Simulation summary

compound; method; remark; d(Si–Br) at the transition state for the bond being cleaved [Å]; rigid-slab imaginary frequency at the first-order saddle point, given as a positive number [cm-1]; Bader charge on the adsorbate in the transition state (net) [e]; ΔE_ZPE‡ for the forward reaction [eV]
Br loss from SiH₃Br* to give SiH₃* and Br* on the Si-terminated (210) facet of HfSi (axis convention b < c < a); rev-vdW-DF2; it probably has a faster way to split; 3.22; 39; -0.91; 0.00